Calculated properties

compound & symmetry & system & theory & remark & enthalpy difference with respect to the P4/mmm structure [meV/atom] \\
\hline
hexagonal CoPd3 & No. 194 & at a pressure of 4 GPa & r2SCAN meta-GGA & doubtful: it includes the strain energy of another functional's geometry & -11.69 \\